ErMoO4 in P4/nmm | r2SCAN (remark: 4f moments left out) | net magnetic moment μ: 0.00 μB/atom
Tl3In3Se2S4 in R-3m | r2SCAN | volumetric mass density: 6.83 g/cm³ | energy relative to competing phases: 16 meV atom⁻¹ | energy of cohesion: 3.20 eV atom⁻¹
Cs7V2I7Br4 in C2/m | r2SCAN+U | volumetric mass density: 3.86 g/cm³ | energy relative to competing phases: 52 meV atom⁻¹
Cs4ZrSnBi4 in I222 | HSE06 | calculated energy gap: 0.60 eV
Ag2Pb3Se4 in R-3m | r2SCAN+rVV10 | atomic volume: 26.3 Å3/atom
AgCoF3 in R-3c, start: r²SCAN | G₀W₀@r2SCAN | fundamental gap from single-shot GW on top of r²SCAN: 3.26 eV | smallest same-spin direct gap from G0W0 on top of r²SCAN: 3.29 eV | CBM spin splitting (G0W0, r²SCAN starting point): 0.00 eV | exchange splitting of the valence band maximum from G₀W₀ on top of r²SCAN: 0.00 eV
K2Be2MnS4 in C2/c | r2SCAN | atomic volume: 20.3 Å3/atom
Gd6S11 in P2 | PBE | largest site-resolved magnetic moment: 6.89 Bohr magnetons | spontaneous magnetization: 0.00 T | energy of the lowest non-ferromagnetic order relative to the ferromagnetic state: -4 meV per magnetic atom
LuCuW2O8 in P-1 | a learned potential, Reuss's bound at 300 K, on a structure that the potential relaxed and DFT didn't | Reuss-averaged bulk modulus B_R at 300 K (ML potential): 96.2 GPa
NaY6CoI12 in R-3 | r2SCAN+U+rVV10 | atomic volume: 36.3 Å3/atom
NaEuPt2Tl in Cc | r2SCAN | net magnetic moment μ: 1.38 μB/atom
Cs2AgSnAs2Cl in I-4m2 | r2SCAN | atomic volume: 31.5 Å3/atom
Ca3ZnSi5O14 in P321 | HSE06 | E_f: -2.88 eV atom⁻¹
MgCdB2O5 in Pc | r2SCANh | calculated lowest direct bandgap: 4.58 eV | volumetric mass density: 4.29 g/cm³ | energy relative to competing phases: 37 meV atom⁻¹
KAuTl4Se2 in I4/mcm | r2SCAN+rVV10 | net magnetic moment μ: 0.00 μB/atom
Pd2HgSb2 in P21/m | r2SCAN+rVV10 | atomic volume: 21.6 Å3/atom
Co3Ni2Be4B in P4/mmm | r2SCAN | energy relative to competing phases: 21 meV atom⁻¹ | D(E_F): 0.31 per eV per atom
UW2C2 in P-3m1 | r2SCAN (remark: the magnetic order is undecided) | net magnetic moment μ: 0.00 μB/atom
BaBiO3 in Imma | r2SCAN | volumetric mass density: 7.90 g/cm³ | energy of cohesion: 4.55 eV atom⁻¹ | D(E_F): 0.175 per eV per atom; vs measured: BaBiO3 (orthorhombic): density = 7.88 g/cm³
Na2W4O13 in I-4m2 | r2SCAN+rVV10 | E_f: -2.31 eV atom⁻¹; vs measured: Na2W4O13 (P-1): formation enthalpy = -4311 kJ/mol, or -2.352 eV/atom
InSeF in R3m | HSE06 | calculated lowest direct bandgap: 0.97 eV
MnTiI4 in P-3m1, double counting: following, kelvin: 600 | PBEsol+DMFT at 600 K, paramagnetic | paramagnetic DFT+DMFT gap: 1.0 eV | maximum persistent local magnetic moment along one axis in the paramagnetic state (DMFT): 4.9 Bohr magnetons | largest instantaneous local magnetic moment along one axis from DMFT: 4.88 Bohr magnetons
Ni3MoO4(TeO3)2 in P212121 | r2SCAN+U | largest site-resolved magnetic moment: 1.69 Bohr magnetons | spontaneous magnetization: 0.00 T | energy of the lowest non-ferromagnetic order relative to the ferromagnetic state: -3 meV per magnetic atom
Na3Co2O5 in P-1 | r2SCAN+U | E_f: -1.44 eV atom⁻¹